DFT results

Within HSE06 hybrid DFT, an As_i center in c-Si (charge 0, spin 1/2, about Cs symmetry, nucleus: Si with 4 Si at 2.31 to 2.36 Å, 3.77 Å from the atom with the most spin, mean of 2 alike) is found to have a net spin on the atom (in its Voronoi cell) of 0.019 electrons, a net s spin on the atom (in its PAW sphere) of 0.004 electrons and a net p spin on the atom (in its PAW sphere) of 0.006 electrons.